First-principles data

compound, symmetry, case, functional, remark, result
amorphous Al2O3 with 7.2 OH/nm², -, "reaction BuCCH → C6H9* + H* (by C-H scission; BuCCH = 1-hexyne), supercell area 1.11 nm², p_gas = 10 Pa", transition-state theory on optB88-vdW//r2SCAN+rVV10, r2SCAN+rVV10 missed its lab check on sticking probabilities; a lower path may exist; includes a surface proton's move; one patch of a glass that a learned potential made; the slab has a lower form; with estimated vibrations, log10 of the rate constant of the reaction from the adsorbed state in s⁻¹ (250 °C) -0.9
an isolated pair of neutral Zn atoms, -, "lowest electronic state found, spin-unrestricted", scalar-relativistic r2SCAN, -, expectation value of S² (2 Å apart) 0.00; expectation value of S² (2.2 Å apart) 0.00; expectation value of S² (2.4 Å apart) 0.00; expectation value of S² (2.6 Å apart) 0.00; expectation value of S² (2.8 Å apart) 0.00
amorphous In-Ga-O with In:Ga = 3:1, -, "O atom (bonded to 4 In at 2.10 to 2.43 Å), quenched sample no. 1, free of defects", r²SCAN, "such values missed their lab check; a learned potential made the glass; the sign means little, as η is near 1", quadrupole coupling C_Q of ¹⁷O 3.04 MHz; field-gradient asymmetry η 0.90
atomic C adlayer on the Ni/Si-terminated NiSi(010) surface (b < a < c), -, slab cell with a surface area of 1.16 nm², rev-vdW-DF2, not checked against measurements, "mean formation energy per adsorbate (0.9 per nm², against CH4(g) and H2(g)) 1.79 eV; mean formation energy per adsorbate (3.5 per nm², against CH4(g) and H2(g)) 1.80 eV; mean formation energy per adsorbate (5.2 per nm², against CH4(g) and H2(g)) 2.03 eV; mean formation energy per adsorbate (6.9 per nm², against CH4(g) and H2(g)) 2.15 eV"
Ti(OiPr)4 adsorbed on amorphous InGaZnO4 with 6.9 OH per nm², -, "molecular adsorption, coverage 0.43 nm⁻²", r2SCAN+rVV10, "partly dissociated, with a bond stretched by over 18%; one small patch, and a learned potential made the glass; the surface is metastable, as it has a lower form; a bond of the surface opens", deformation energy of the surface 2.11 eV; deformation energy of the adsorbate 2.46 eV; interaction energy of the deformed adsorbate and surface -7.26 eV; nonlocal dispersion term of the adsorption energy -0.86 eV
amorphous Si3N4 surface with 4.3 NH2 nm⁻² and 4.3 NH nm⁻², -, "reaction N-H* + Hf(NEtMe)4 → N-Hf(NEtMe)3* + HNEtMe (Hf(NEtMe)4 = tetrakis(ethylmethylamido)hafnium) at a full inhibitor layer of acetic acid (bound by AcOH + NH2* → C2H3O2* + NH3; 4.3 per nm²), less one molecule per cell,, in-plane cell area 1.16 nm²", rev-vdW-DF2//r2SCAN+rVV10, not checked against measurements; its edge-sharing tetrahedra may be unusually reactive; one patch of a glass that a learned potential made; the slab has a lower form, "transition-state energy (relative to the separated reactants) 0.27 eV; shift of the transition-state energy by the inhibitor (inhibited less uninhibited surface, each at its best site) 0.85 eV; reaction energy (from the separated reactants to the adsorbed products) 0.28 eV; reaction energy (from the separated reactants to the separated products) 0.28 eV"
wurtzite BeO, P63mc, H on O's site, r2SCAN with HSE06 band edges, the carriers may be the host's own; this method missed its lab check on levels, zero phonon line (hole capture at charge -1) 6.96 eV; relaxation energy (hole capture at charge -1) 2.71 eV; emission width at 300 K (hole capture at charge -1) 1.15 eV
anatase TiO2 with 2 Sc for Ti and 1 W for Ti in 8 formula units, -, "lowest arrangement found, stress-free, space group P1, the ideal anatase cell's axes a ≤ b", GGA-PBEsol, "not checked against measurements; functionals disagree on whether it's polar; the cell is polar, so this may be a frozen ferroelectric's response; includes local shifts around the defects", ionic polarization from formal charges 3.3 μC/cm²
bare Ru(0001) surface, -, "reaction MoCl4* → MoCl3* + Cl* (further dissociation; following MoCl5 → MoCl4* + Cl*; the grafted Mo is bonded to one Ru of the surface), in-plane supercell area 1.01 nm²", r2SCAN+rVV10, not checked against measurements; other bonds change too, reaction energy -0.43 eV
"Si(001) 2×1 surface with the first layer replaced by Ge, without co-adsorbates", -, "reaction SiHCl2* → SiHCl* + Cl* (decomposition of an adsorbed fragment; the group's Cl moves to a surface Ge atom that is three or more bonds from its site, and its Si atom bonds to a surface Ge atom that is two bonds from its site) at the two atoms of one dimer (Ge-SiHCl2 and Ge-H), in-plane supercell area 2.36 nm²", r2SCAN+rVV10, not checked against measurements, "reaction energy (to the product, at the best site found) -0.13 eV"
single Sr adatom on a free-standing pristine 1T-PtSe2 monolayer, -, -, rev-vdW-DF2 on r2SCAN+rVV10 geometries, the same calculation in r2SCAN+rVV10 missed its lab check; may not be converged, energy relative to the free atom (at the transition state for passing through) 0.23 eV
low-cristobalite SiO2 (101) facet terminated by single silanols at 4.9/nm², -, "Si atom (in C2H6O2Si; bonded to 2 O, and to O of the surface) of the adsorbed product of the step O-Si(nPr)(OMe)2* + H → O-Si(OMe)2* + C3H8 (earlier: Si(nPr)(OMe)3 binds at O-H and loses OMe as MeOH), θ = 0.61 nm⁻²", r2SCAN ΔSCF on r2SCAN+rVV10 geometries, not checked against measurements; the product may have lower forms, core-level Si 2p3/2 binding-energy shift (relative to Si bonded to 3 O and C in gaseous Si(nPr)(OMe)3) 1.22 eV; initial-state part of the Si 2p3/2 shift (relative to Si bonded to 3 O and C in gaseous Si(nPr)(OMe)3) 1.85 eV; final-state (screening) part of the Si 2p3/2 shift (relative to Si bonded to 3 O and C in gaseous Si(nPr)(OMe)3) -0.63 eV
gas-phase reaction AsH2(iBu) → AsH2 + iBu, -, -, a collision-limit estimate on PBE0-D3(BJ), not checked against measurements, log10 of an upper bound on the high-pressure rate constant in s⁻¹ (200 °C) -8.5; log10 of an upper bound on the high-pressure rate constant in s⁻¹ (300 °C) -3.7; log10 of an upper bound on the high-pressure rate constant in s⁻¹ (400 °C) -0.4
layered hexagonal (held flat) GaN with B on 12.5% of the cation sites, -, "stress-free, one quasi-random Ga42B6N48 cell", r2SCAN+rVV10, not checked against measurements, energy relative to the wurtzite phase 414.0 meV per formula unit
C on Si's site near the interface of SiO2 on the polar faces of 4H-SiC, -, "3.2 Å into the 4H-SiC from interface 1, the Si face, (0001), of 4H-SiC against SiO2, at a site bonded to 4 C", TASK, one site in one model; the same calculation in HSE06 missed its lab check, transition level above valence band of 4H-SiC (0/-1) 2.87 eV
tetragonal (P42/nmc) ZrO2 with Sc on 6.25% of the cation sites and V on 6.25% of the cation sites, -, "stress-free, one quasi-random Zr28Sc2V2O64 cell", HSE, "the same calculation in r2SCAN+rVV10 missed its lab check; the tetragonal cell is distorted, and is tetragonal only on average; the cell is held, and may deform if free", mean static permittivity (at fixed strain) 46.1; lowest principal static permittivity (at fixed strain) 23.1; middle principal static permittivity (at fixed strain) 43.2; highest principal static permittivity (at fixed strain) 72.1